Calculated properties

B-diniobium pentoxide in C2/c, Be-on-Nb substitution | G0W0 from r²SCAN + r²SCAN relaxation energies (remark: a charge may not be stable; the host's gap is unsure; the carriers probably lie mostly on the host's atoms; a doubtful quasiparticle; not converged with the cell's size; not checked against measurements) | (+1/+2) double donor level above the valence band 0.61 eV